Relaxed structures from a DFT study of an O vacancy holding one H in amorphous In-Al oxide (In:Al = 2:1)

They can include metastable forms and reference structures, such as a clean host or a free molecule. Learned potentials proposed many of the starting structures, and made any amorphous part.

A periodic cell (Al20In40O90), relaxed in r2SCAN:
150
Lattice="12.339 0 0 0 12.339 0 0 0 12.339" pbc="T T T"
O 8.701 2.635 0.119
O 9.109 12.095 0.199
Al 9.818 1.284 0.644
In 0.465 2.797 0.678
O 2.024 4.278 0.691
Al 5.168 12.238 0.817
O 12.292 10.996 0.942
O 6.445 1.12 0.998
O 3.685 0.618 1.4
O 11.175 3.928 1.399
O 2.939 6.866 1.364
O 7.563 8.191 1.397
Al 3.858 8.366 1.41
In 9.004 4.439 1.519
In 11.729 5.933 1.496
O 4.526 3.744 1.742
O 2.606 9.552 1.696
O 11.914 8.175 1.788
In 2.01 11.614 1.752
In 9.668 8.381 1.931
O 5.853 11.075 1.938
In 7.914 11.898 1.94
O 0.964 1.182 2.027
O 7.111 5.207 2.149
O 9.79 6.292 2.296
O 9.78 1.022 2.389
O 9.558 10.422 2.471
In 2.869 5.168 2.647
Al 5.838 4.249 2.835
O 4.913 8.188 2.782
In 11.371 11.489 2.806
In 4.01 2.006 2.935
O 0.817 5.737 3.01
In 6.719 7.21 3.011
In 1.214 8.505 3.027
O 0.99 10.706 3.521
O 9.043 3.834 3.634
O 5.875 2.717 3.74
O 4.899 5.476 3.706
O 2.681 3.416 3.934
In 5.626 10.924 4.021
O 7.616 11.871 4.01
O 3.043 0.551 4.098
In 1.145 1.671 4.096
In 10.245 2.221 4.126
O 12.071 3.197 4.099
O 2.711 7.353 4.106
O 9.748 8.144 4.221
O 6.923 9.177 4.205
O 11.65 0.525 4.349
Al 0.13 4.841 4.346
In 9.289 5.853 4.359
Al 4.149 8.324 4.358
In 8.793 10.197 4.52
O 3.767 10.008 4.578
O 7.408 6.539 4.942
O 11.178 5.779 5.045
O 0.454 8.415 5.04
O 10.82 10.37 5.147
O 5.271 0.188 5.446
Al 11.055 8.561 5.377
In 1.756 10.372 5.485
In 6.329 2.259 5.7
In 5.35 5.652 5.737
Al 3.494 0.731 5.834
O 1.093 4.985 5.814
O 4.968 7.702 5.779
In 2.001 6.928 6.019
O 1.829 1.598 6.139
In 6.957 8.416 6.191
O 10.311 1.756 6.307
In 2.564 3.538 6.343
O 6.718 4.22 6.291
In 11.218 12.148 6.286
O 4.343 2.217 6.576
O 8.5 9.763 6.605
O 3.522 5.432 6.729
O 7.507 0.853 6.756
O 5.913 10.247 6.766
O 10.757 7.699 6.92
O 2.456 8.859 6.872
O 3.116 11.664 6.882
Al 6.198 11.968 6.869
O 9.738 4.574 7.112
In 11.688 5.608 7.134
O 0.62 11.24 7.085
Al 10.411 2.966 7.582
In 7.873 5.282 7.652
In 4.122 9.875 7.685
O 0.996 6.849 7.871
O 7.078 7.205 7.868
O 12.035 3.578 7.974
O 10.472 11.148 7.998
Al 9.019 10.187 8.184
Al 1.935 11.857 8.317
O 5.645 0.099 8.476
O 2.79 3.418 8.571
Al 10.958 8.036 8.609
Al 1.749 8.44 8.564
In 7.799 1.261 8.8
In 4.469 1.958 8.799
O 6.365 2.896 8.838
O 0.031 9.058 8.881
O 9.548 2.397 9.036
In 3.251 5.486 8.956
Al 11.894 10.789 8.953
O 5.45 5.423 9.056
O 3.361 7.597 9.07
O 2.417 10.19 9.065
O 2.984 0.554 9.304
O 9.499 8.827 9.265
O 8.175 11.255 9.289
O 0.459 12.254 9.329
O 10.872 6.503 9.516
In 5.604 7.481 9.479
In 0.961 3.113 9.617
O 5.127 9.588 9.571
O 8.097 4.952 9.717
Al 6.443 4.274 9.946
O 1.35 5.295 10.054
In 6.252 11.349 10.238
Al 12.024 5.621 10.538
O 7.165 0.952 10.721
In 9.597 3.689 10.724
O 11.307 10.64 10.716
O 11.644 3.925 10.77
In 9.014 7.042 10.828
O 4.209 2.059 11.033
O 7.014 7.548 11.025
In 3.349 9.921 11.028
Al 3.021 0.74 11.091
O 3.869 5.575 11.084
In 9.236 10.497 11.196
O 1.489 1.862 11.259
O 1.746 8.545 11.324
O 4.612 11.725 11.529
In 0.133 12.307 11.461
O 6.286 3.685 11.59
In 2.155 6.446 11.819
O 7.237 10.234 11.772
O 2.134 11.649 11.805
Al 6.977 2.102 11.996
O 9.519 5.401 11.978
O 12.327 6.607 11.963
O 11.291 1.502 12.138
In 4.019 3.797 12.081
O 9.985 8.609 12.092
In 12.185 9.064 12.157
O 4.804 8.735 12.322
Al 6.607 8.703 12.329

A periodic cell (Al20HIn40O89, charge +1), relaxed in r2SCAN:
150
Lattice="12.339 0 0 0 12.339 0 0 0 12.339" pbc="T T T"
O 8.736 2.641 0.058
O 9.194 12.128 0.163
Al 9.882 1.325 0.613
O 1.989 4.252 0.662
In 0.423 2.876 0.863
Al 5.28 12.166 0.857
O 6.505 1.101 1
O 12.33 10.989 0.986
O 11.11 3.979 1.429
O 2.946 6.841 1.366
O 7.554 8.185 1.391
Al 3.86 8.345 1.415
O 3.806 0.497 1.484
In 8.956 4.46 1.518
In 11.672 5.985 1.532
O 2.618 9.539 1.703
O 4.478 3.741 1.768
O 11.892 8.204 1.836
In 2.058 11.618 1.78
In 9.628 8.396 1.946
O 6.002 11.011 1.937
O 1.154 1.276 2.028
In 8.01 11.985 1.977
O 7.061 5.197 2.13
O 9.733 6.312 2.317
O 9.72 1.114 2.353
O 9.56 10.441 2.473
In 2.884 5.185 2.695
Al 5.813 4.233 2.849
O 4.92 8.176 2.782
In 3.968 1.985 2.938
In 11.419 11.33 2.909
O 0.819 5.737 2.988
In 6.722 7.196 3.006
In 1.24 8.483 3.029
O 1.046 10.694 3.541
O 9.007 3.848 3.64
O 5.85 2.692 3.727
O 4.892 5.467 3.729
O 12.062 3.201 4.028
O 2.675 3.423 3.963
In 5.665 10.931 4.011
O 7.649 11.899 4.048
O 3.008 0.54 4.124
In 1.137 1.675 4.132
In 10.221 2.233 4.102
O 2.735 7.345 4.103
O 9.741 8.165 4.229
O 6.931 9.177 4.209
O 11.645 0.527 4.3
Al 0.127 4.84 4.326
In 9.276 5.84 4.388
Al 4.172 8.33 4.363
In 8.794 10.205 4.529
O 3.798 10.014 4.586
O 7.399 6.539 4.946
O 11.187 5.806 5.012
O 0.466 8.41 5.037
O 10.861 10.385 5.102
O 5.263 0.184 5.439
Al 11.064 8.556 5.366
In 1.784 10.377 5.5
In 6.319 2.261 5.682
Al 3.487 0.727 5.843
O 1.085 4.981 5.794
In 5.342 5.665 5.757
O 4.974 7.721 5.801
In 1.999 6.921 6.002
O 1.814 1.597 6.17
In 6.98 8.42 6.189
O 10.328 1.773 6.272
In 2.563 3.549 6.336
O 6.693 4.216 6.298
In 11.243 12.174 6.272
O 4.33 2.216 6.572
O 8.54 9.758 6.597
O 3.509 5.453 6.733
O 7.498 0.879 6.752
O 5.953 10.257 6.786
O 10.761 7.708 6.917
O 2.467 8.852 6.867
O 3.12 11.657 6.892
Al 6.198 11.985 6.864
O 9.713 4.603 7.048
In 11.68 5.635 7.105
O 0.627 11.245 7.106
Al 10.378 2.995 7.542
In 7.859 5.279 7.641
In 4.141 9.862 7.649
O 11.994 3.627 7.937
O 1.008 6.842 7.856
O 7.088 7.205 7.863
O 10.497 11.178 7.983
Al 9.036 10.232 8.168
Al 1.95 11.841 8.337
O 5.636 0.111 8.47
Al 1.738 8.433 8.539
O 2.761 3.448 8.556
Al 10.933 8.066 8.607
In 7.766 1.291 8.794
In 4.415 1.99 8.777
O 6.302 2.899 8.851
O 0.032 9.057 8.864
Al 11.915 10.793 8.938
O 9.504 2.443 8.994
In 3.214 5.512 8.959
O 5.411 5.433 9.053
O 3.338 7.625 9.125
O 2.426 10.172 9.07
O 3.044 0.487 9.328
O 9.494 8.885 9.268
O 8.201 11.307 9.264
O 0.492 12.24 9.375
O 10.822 6.557 9.539
In 5.631 7.471 9.456
O 5.143 9.574 9.547
In 0.883 3.198 9.579
O 8.037 4.963 9.705
Al 6.394 4.278 9.947
O 1.294 5.349 10.056
In 6.289 11.323 10.183
Al 11.969 5.672 10.556
O 7.119 0.944 10.709
In 9.535 3.759 10.681
O 11.327 10.615 10.717
O 11.555 3.993 10.75
H 1.298 2.113 10.928
In 9.005 7.091 10.852
O 7.004 7.565 11.024
In 3.392 9.746 10.963
Al 3.332 0.478 11.068
O 4.032 2.061 11.073
O 3.831 5.553 11.086
In 9.249 10.515 11.187
O 1.734 8.53 11.379
In 0.121 12.236 11.495
O 6.248 3.643 11.585
O 4.669 11.658 11.55
O 7.249 10.24 11.74
In 2.116 6.404 11.845
O 2.132 11.788 11.844
Al 7.014 2.088 11.994
O 9.451 5.436 11.992
O 12.29 6.633 11.998
In 4.025 3.803 12.107
O 9.979 8.634 12.115
O 11.443 1.526 12.205
In 12.173 9.046 12.19
O 4.806 8.726 12.325
Al 6.613 8.722 12.331

A periodic cell (Al20HIn40O89, charge +1), relaxed in HSE06:
150
Lattice="12.339 0 0 0 12.339 0 0 0 12.339" pbc="T T T"
O 8.72 2.65 0.033
O 9.186 12.142 0.18
Al 9.861 1.349 0.616
O 1.966 4.214 0.676
Al 5.294 12.14 0.852
O 6.507 1.092 0.985
In 0.41 2.858 0.965
O 12.327 10.992 1.009
O 11.104 3.999 1.431
O 2.97 6.798 1.363
O 7.579 8.186 1.389
Al 3.852 8.32 1.405
In 8.955 4.464 1.52
O 3.859 0.43 1.588
In 11.672 5.992 1.575
O 4.46 3.708 1.769
O 2.64 9.527 1.751
In 2.07 11.621 1.758
O 11.905 8.205 1.87
O 6.061 11.008 1.932
In 9.64 8.428 1.985
In 8.017 12.029 2.002
O 1.194 1.291 2.088
O 7.047 5.17 2.118
O 9.726 6.336 2.302
O 9.66 1.182 2.352
O 9.581 10.47 2.5
In 2.889 5.153 2.687
Al 5.797 4.213 2.84
O 4.935 8.158 2.764
In 11.452 11.303 2.939
In 3.951 1.968 2.966
O 0.836 5.711 2.989
In 6.724 7.172 2.966
In 1.256 8.51 3.044
O 1.07 10.703 3.547
O 9.034 3.875 3.635
O 5.834 2.686 3.736
O 4.879 5.444 3.722
O 12.07 3.189 4.016
O 2.681 3.423 3.981
In 5.686 10.944 4
In 10.222 2.248 4.098
O 2.745 7.373 4.105
O 7.656 11.911 4.063
O 2.99 0.551 4.174
In 1.137 1.669 4.178
O 9.756 8.18 4.234
O 6.954 9.197 4.188
O 11.633 0.527 4.289
Al 0.146 4.82 4.324
Al 4.194 8.339 4.346
In 9.294 5.859 4.365
In 8.802 10.233 4.538
O 3.839 10.021 4.593
O 7.409 6.542 4.881
O 11.198 5.789 4.992
O 0.467 8.421 5.033
O 10.862 10.395 5.111
O 5.259 0.19 5.441
Al 11.072 8.573 5.373
In 1.819 10.397 5.486
In 6.283 2.267 5.689
In 5.333 5.674 5.732
O 1.1 4.978 5.786
O 5.011 7.724 5.778
Al 3.482 0.742 5.869
In 1.996 6.916 5.974
In 7.012 8.421 6.135
O 1.817 1.627 6.204
O 10.341 1.77 6.256
O 6.663 4.226 6.292
In 11.263 12.18 6.27
In 2.575 3.569 6.361
O 4.323 2.219 6.594
O 8.544 9.77 6.598
O 7.464 0.908 6.764
O 3.517 5.491 6.754
O 2.492 8.842 6.838
O 5.97 10.258 6.767
O 10.75 7.706 6.911
O 3.128 11.652 6.892
Al 6.19 11.99 6.863
O 9.73 4.592 7.024
In 11.68 5.633 7.07
O 0.65 11.262 7.059
Al 10.386 2.987 7.528
In 7.886 5.206 7.622
In 4.153 9.872 7.594
O 0.957 6.872 7.791
O 7.191 7.158 7.765
O 11.995 3.638 7.902
O 10.501 11.208 7.981
Al 9.036 10.266 8.164
Al 1.942 11.816 8.334
O 5.62 0.086 8.474
Al 1.685 8.441 8.462
O 2.768 3.499 8.561
Al 10.913 8.082 8.597
In 7.728 1.319 8.791
In 4.365 1.985 8.797
O 6.229 2.907 8.847
O 0.015 9.077 8.857
O 9.474 2.451 8.96
In 3.224 5.554 9.001
O 2.448 10.153 9.044
Al 11.873 10.795 8.984
O 5.407 5.508 9.1
O 3.18 7.662 9.234
O 3.031 0.466 9.316
O 9.507 8.936 9.267
O 8.185 11.321 9.264
In 5.91 7.471 9.385
O 0.496 12.202 9.376
O 5.215 9.465 9.456
In 0.864 3.249 9.557
O 10.795 6.617 9.588
O 7.993 4.907 9.668
Al 6.352 4.275 9.946
O 1.249 5.38 10.037
In 6.265 11.33 10.185
Al 11.935 5.68 10.563
O 7.113 0.951 10.694
In 9.491 3.765 10.66
O 11.489 4.015 10.676
O 11.308 10.647 10.747
H 1.245 2.121 10.832
In 3.453 9.324 10.756
In 9.113 7.147 10.96
O 7.109 7.576 11.04
Al 3.336 0.42 11.053
O 4.016 2.019 11.065
O 3.758 5.473 11.1
In 9.236 10.555 11.187
O 1.719 8.491 11.519
In 0.104 12.277 11.494
O 6.213 3.628 11.576
O 4.669 11.635 11.555
O 7.243 10.229 11.704
In 2.061 6.325 11.892
O 2.066 11.999 11.946
Al 7 2.084 11.984
O 9.394 5.415 11.989
O 12.252 6.591 12.032
In 3.995 3.739 12.113
O 10.01 8.691 12.163
O 11.443 1.542 12.256
O 4.828 8.657 12.309
Al 6.636 8.72 12.336
In 12.188 9.087 12.253

A periodic cell (Al20In40O90), relaxed in HSE06:
150
Lattice="12.339 0 0 0 12.339 0 0 0 12.339" pbc="T T T"
O 8.703 2.661 0.055
O 9.093 12.112 0.232
Al 9.789 1.314 0.651
In 0.469 2.798 0.701
O 2.028 4.253 0.699
Al 5.203 12.219 0.814
O 6.451 1.133 0.978
O 12.318 10.996 0.989
O 11.185 3.962 1.375
O 2.928 6.856 1.366
O 7.563 8.169 1.39
Al 3.86 8.35 1.408
O 3.733 0.561 1.454
In 9.017 4.457 1.497
In 11.745 5.951 1.522
O 4.522 3.718 1.739
O 2.629 9.552 1.714
O 11.931 8.196 1.821
In 2.033 11.623 1.756
In 9.653 8.394 1.93
O 1.073 1.232 2.024
O 5.929 11.107 1.963
In 7.939 12.003 2.019
O 7.108 5.179 2.131
O 9.798 6.315 2.271
O 9.594 1.162 2.388
O 9.568 10.428 2.494
In 2.867 5.132 2.619
Al 5.837 4.226 2.825
O 4.921 8.164 2.773
In 3.992 1.993 2.94
In 11.431 11.299 2.921
O 0.832 5.726 3.017
In 6.714 7.179 2.993
In 1.256 8.487 3.033
O 1.052 10.684 3.543
O 9.081 3.881 3.615
O 4.902 5.457 3.69
O 5.857 2.707 3.75
O 2.683 3.417 3.931
In 5.652 10.922 4.027
O 3.026 0.556 4.115
In 1.137 1.669 4.094
In 10.234 2.236 4.102
O 12.068 3.19 4.094
O 2.725 7.368 4.125
O 7.634 11.848 4.076
O 9.772 8.147 4.218
O 6.923 9.163 4.21
O 11.621 0.512 4.284
Al 0.14 4.83 4.348
In 9.31 5.871 4.335
Al 4.175 8.323 4.353
In 8.788 10.168 4.532
O 3.805 10.005 4.578
O 7.428 6.534 4.908
O 11.189 5.777 5.036
O 0.472 8.419 5.037
O 10.839 10.371 5.111
O 5.261 0.191 5.443
Al 11.077 8.552 5.374
In 1.808 10.361 5.494
In 6.29 2.272 5.713
In 5.334 5.644 5.713
Al 3.48 0.735 5.838
O 1.096 4.985 5.816
O 4.989 7.683 5.763
In 2.011 6.925 6.021
O 1.818 1.613 6.129
In 6.957 8.408 6.185
O 10.333 1.751 6.28
In 2.557 3.54 6.346
O 6.688 4.229 6.302
In 11.241 12.152 6.266
O 4.322 2.212 6.587
O 8.517 9.732 6.61
O 3.52 5.428 6.725
O 7.469 0.884 6.769
O 5.925 10.251 6.766
O 10.774 7.699 6.916
O 2.496 8.854 6.876
O 3.125 11.663 6.887
Al 6.184 11.976 6.865
O 0.644 11.268 7.028
O 9.736 4.578 7.1
In 11.689 5.605 7.117
Al 10.403 2.965 7.559
In 7.877 5.28 7.632
In 4.139 9.905 7.699
O 0.974 6.872 7.845
O 7.067 7.184 7.845
O 12.02 3.586 7.958
O 10.493 11.132 7.975
Al 9.033 10.182 8.185
Al 1.914 11.835 8.307
O 5.622 0.073 8.478
Al 1.762 8.44 8.55
O 2.768 3.433 8.572
Al 10.983 8.034 8.602
In 7.776 1.279 8.796
In 4.437 1.938 8.798
O 6.306 2.877 8.832
O 0.046 9.067 8.895
O 9.528 2.4 9.004
In 3.247 5.483 8.967
Al 11.857 10.772 9.006
O 5.423 5.436 9.077
O 3.329 7.578 9.101
O 2.435 10.184 9.067
O 2.95 0.556 9.283
O 9.529 8.83 9.263
O 8.191 11.251 9.289
O 0.454 12.207 9.341
O 10.866 6.528 9.541
In 5.625 7.477 9.468
In 0.934 3.165 9.608
O 5.134 9.56 9.558
O 8.059 4.904 9.673
Al 6.41 4.26 9.924
O 1.319 5.319 10.054
In 6.258 11.332 10.227
Al 11.999 5.632 10.566
O 7.157 0.941 10.702
In 9.563 3.724 10.678
O 11.601 3.937 10.741
O 11.287 10.655 10.757
In 9.047 7.106 10.854
O 4.159 2.045 11.034
O 7.033 7.542 11.012
In 3.356 9.931 11.035
Al 2.94 0.776 11.053
O 3.825 5.539 11.092
O 1.433 1.883 11.22
In 9.225 10.538 11.229
O 1.752 8.577 11.386
O 4.638 11.666 11.542
In 0.12 12.31 11.483
O 6.253 3.663 11.563
O 7.243 10.203 11.736
In 2.153 6.468 11.81
O 2.127 11.685 11.809
O 9.49 5.421 11.944
Al 6.98 2.099 11.972
O 12.334 6.608 11.99
In 4.013 3.778 12.085
O 10.002 8.644 12.117
O 11.307 1.481 12.218
In 12.2 9.085 12.206
O 4.81 8.714 12.324
Al 6.61 8.689 12.321

A periodic cell (Al20HIn40O89, net moment 1 μB), relaxed in r2SCAN:
150
Lattice="12.339 0 0 0 12.339 0 0 0 12.339" pbc="T T T"
O 4.85 8.691 0.001
O 9.195 12.155 0.166
Al 9.9 1.369 0.582
In 0.493 2.88 0.664
Al 5.316 12.115 0.827
O 6.495 1.089 0.972
O 1.411 4.757 1.033
O 0.062 11.07 1.025
O 3.073 6.783 1.344
O 11.018 3.805 1.4
O 7.587 8.092 1.367
Al 3.898 8.302 1.422
O 3.789 0.317 1.47
In 8.93 4.418 1.503
In 11.777 5.769 1.516
O 4.225 3.712 1.63
In 2.093 11.445 1.742
O 11.876 8.287 1.825
O 2.587 9.387 1.772
In 9.675 8.343 1.933
O 6.071 10.998 1.932
O 6.971 5.071 2.043
In 8.03 12.031 1.978
O 1.452 1.562 2.07
O 9.649 1.182 2.324
O 9.804 6.249 2.297
O 9.559 10.425 2.455
Al 5.635 4.15 2.698
In 2.755 5.258 2.734
In 3.658 1.962 2.774
O 4.958 8.181 2.793
In 6.683 7.076 2.924
In 11.44 11.233 2.936
In 1.188 8.364 3.072
O 0.708 6.014 3.212
O 1.07 10.677 3.539
O 5.618 2.65 3.639
O 4.848 5.435 3.646
O 8.951 3.862 3.662
O 2.616 3.529 4.03
In 5.692 10.952 3.999
In 10.204 2.269 4.054
O 12.016 3.304 4.113
O 2.779 7.343 4.143
O 7.657 11.928 4.066
O 11.626 0.547 4.223
O 2.929 0.586 4.199
In 1.063 1.74 4.159
O 9.748 8.159 4.222
O 6.944 9.183 4.186
Al 0.061 4.946 4.44
In 9.264 5.854 4.353
Al 4.199 8.357 4.363
In 8.785 10.201 4.498
O 3.834 10.047 4.556
O 7.363 6.52 4.871
O 11.103 5.854 5.146
O 0.46 8.429 5.074
O 10.855 10.398 5.076
O 5.239 0.248 5.439
Al 11.058 8.563 5.374
In 1.85 10.438 5.47
In 6.23 2.255 5.584
In 5.316 5.647 5.671
O 4.982 7.694 5.791
Al 3.46 0.796 5.887
O 1.052 5.064 5.878
In 1.978 6.986 6.02
In 6.991 8.409 6.14
O 1.775 1.692 6.219
In 2.557 3.609 6.221
O 6.64 4.19 6.238
In 11.27 12.189 6.24
O 10.355 1.772 6.253
O 8.53 9.784 6.589
O 7.461 0.925 6.734
O 4.28 2.248 6.723
O 5.938 10.263 6.673
O 3.511 5.414 6.808
O 2.507 8.905 6.839
Al 6.219 11.984 6.812
O 10.735 7.788 6.943
O 3.151 11.72 6.921
O 0.673 11.325 7.019
O 9.707 4.575 7.101
In 11.634 5.702 7.202
Al 10.419 2.984 7.532
In 7.822 5.198 7.615
In 4.171 9.925 7.667
O 0.991 6.953 7.85
O 7.13 7.168 7.796
O 12.026 3.659 7.918
O 10.523 11.201 7.97
Al 9.052 10.264 8.149
Al 1.944 11.872 8.331
O 5.637 12.313 8.441
Al 1.744 8.511 8.529
Al 10.936 8.143 8.62
In 7.869 1.26 8.76
O 6.361 2.895 8.831
In 4.604 1.765 8.894
O 0.033 9.133 8.874
O 9.582 2.408 8.991
In 3.201 5.622 8.995
O 2.448 10.201 9.031
Al 11.877 10.842 9.022
O 5.402 5.448 9.073
O 3.377 7.702 9.1
O 8.224 11.352 9.231
O 9.511 8.961 9.292
O 2.981 0.541 9.385
In 5.717 7.489 9.383
O 0.49 12.271 9.354
O 10.792 6.597 9.486
O 5.216 9.555 9.513
In 0.916 3.367 9.579
O 8.034 4.94 9.678
Al 6.395 4.278 9.942
O 1.227 5.524 9.98
In 6.337 11.302 10.212
O 7.147 0.943 10.646
Al 11.911 5.744 10.552
In 9.523 3.739 10.67
O 11.543 4.044 10.694
O 11.38 10.658 10.787
In 9.03 7.104 10.886
In 3.414 9.615 10.933
O 7.026 7.546 10.997
O 4.365 1.777 11.108
O 3.723 5.462 11.075
Al 3.251 0.353 11.181
In 9.302 10.536 11.222
O 1.867 3.067 11.34
O 1.72 8.392 11.322
O 4.749 11.591 11.547
In 0.319 12.245 11.521
O 6.207 3.647 11.561
O 7.309 10.195 11.732
H 1.766 1.05 11.849
O 2.297 11.214 11.767
Al 6.949 2.07 11.94
In 3.905 3.607 11.9
In 2.036 6.332 11.925
O 9.421 5.412 11.97
O 12.144 6.685 12.001
O 11.45 1.5 12.143
O 9.986 8.649 12.104
In 12.22 9.021 12.185
O 8.691 2.628 12.337
Al 6.647 8.689 12.323

A periodic cell (Al20HIn40O89, net moment 1 μB), relaxed in HSE06:
150
Lattice="12.339 0 0 0 12.339 0 0 0 12.339" pbc="T T T"
O 9.189 12.164 0.182
Al 9.9 1.383 0.569
In 0.489 2.883 0.677
Al 5.33 12.126 0.836
O 6.481 1.122 0.972
O 1.389 4.772 1.02
O 0.116 11.066 1.039
O 3.191 6.673 1.296
O 11.02 3.811 1.391
O 7.581 8.066 1.37
Al 3.922 8.228 1.413
O 3.793 0.233 1.537
In 8.942 4.396 1.504
In 11.764 5.761 1.527
O 4.204 3.652 1.62
In 2.153 11.304 1.702
O 2.587 9.268 1.793
O 11.859 8.326 1.867
O 6.126 11.035 1.935
O 6.958 4.977 1.999
In 9.66 8.366 1.98
In 8.05 12.082 2.001
O 1.488 1.667 2.095
O 9.616 1.256 2.308
O 9.797 6.262 2.281
O 9.592 10.453 2.482
Al 5.617 4.082 2.68
In 2.758 5.223 2.709
In 3.617 1.929 2.773
In 6.648 6.949 2.842
O 4.997 8.155 2.776
In 11.492 11.194 2.957
In 1.169 8.333 3.11
O 0.717 6.01 3.199
O 1.112 10.639 3.531
O 4.877 5.406 3.613
O 5.586 2.616 3.657
O 8.985 3.888 3.657
In 10.213 2.281 4.047
O 2.631 3.554 4.042
In 5.726 10.992 3.992
O 12.019 3.31 4.115
O 2.799 7.353 4.137
O 7.691 11.974 4.073
O 11.635 0.542 4.2
O 2.9 0.587 4.232
In 1.059 1.754 4.17
O 9.75 8.174 4.236
O 6.957 9.265 4.211
In 9.273 5.877 4.332
Al 4.226 8.369 4.334
Al 0.072 4.948 4.436
O 3.873 10.061 4.515
In 8.797 10.246 4.516
O 7.365 6.537 4.789
O 11.103 5.845 5.13
O 0.445 8.397 5.082
O 10.866 10.404 5.088
O 5.233 0.245 5.445
Al 11.055 8.571 5.391
In 1.926 10.488 5.444
In 6.197 2.264 5.606
In 5.322 5.662 5.634
O 5.005 7.696 5.758
Al 3.45 0.817 5.903
O 1.058 5.079 5.87
In 1.988 6.994 6.003
In 6.998 8.432 6.108
O 1.781 1.737 6.222
O 10.377 1.779 6.239
In 2.571 3.636 6.213
O 6.628 4.21 6.232
In 11.294 12.198 6.236
O 8.537 9.802 6.597
O 4.276 2.252 6.733
O 5.936 10.259 6.724
O 7.418 0.944 6.755
O 3.524 5.433 6.798
O 2.523 8.919 6.806
Al 6.192 11.986 6.832
O 0.716 11.371 6.947
O 3.173 11.728 6.929
O 10.723 7.778 6.954
O 9.712 4.588 7.1
In 11.638 5.711 7.174
Al 10.419 2.994 7.521
In 7.83 5.189 7.604
O 7.146 7.158 7.737
In 4.167 9.928 7.688
O 0.973 6.969 7.813
O 12.017 3.681 7.919
O 10.547 11.227 7.973
Al 9.062 10.31 8.147
Al 1.928 11.853 8.319
Al 1.722 8.524 8.473
O 5.619 12.303 8.464
Al 10.912 8.158 8.626
In 7.84 1.286 8.765
O 6.292 2.896 8.825
In 4.573 1.741 8.902
O 0.022 9.139 8.871
O 9.556 2.421 8.964
In 3.2 5.662 8.992
O 2.438 10.19 9.01
O 5.392 5.506 9.098
O 3.304 7.733 9.13
Al 11.839 10.827 9.085
O 8.222 11.386 9.227
O 9.53 9.03 9.3
O 2.967 0.51 9.38
In 5.82 7.505 9.362
O 0.489 12.227 9.364
O 10.745 6.651 9.545
O 5.218 9.52 9.519
In 0.888 3.434 9.591
O 7.992 4.898 9.647
Al 6.35 4.277 9.93
O 1.185 5.569 9.987
In 6.34 11.301 10.216
O 7.134 0.952 10.642
In 9.488 3.757 10.642
Al 11.876 5.774 10.573
O 11.496 4.078 10.674
O 11.381 10.659 10.839
In 3.394 9.519 10.895
O 3.66 5.39 11.046
In 9.07 7.135 10.985
O 7.07 7.559 11.001
O 4.325 1.754 11.1
Al 3.268 0.294 11.161
In 9.3 10.554 11.239
O 1.813 3.032 11.333
O 1.708 8.367 11.426
O 6.17 3.636 11.542
In 0.353 12.243 11.535
O 4.779 11.597 11.561
O 7.318 10.184 11.713
O 2.338 11.147 11.75
H 1.807 1 11.896
Al 6.941 2.081 11.931
In 3.863 3.564 11.895
In 2.024 6.308 11.932
O 9.37 5.392 11.972
O 12.1 6.692 12.035
O 11.47 1.476 12.168
O 9.983 8.683 12.152
In 12.213 9.014 12.233
O 8.693 2.632 12.303
O 4.856 8.678 12.335
Al 6.653 8.692 12.328
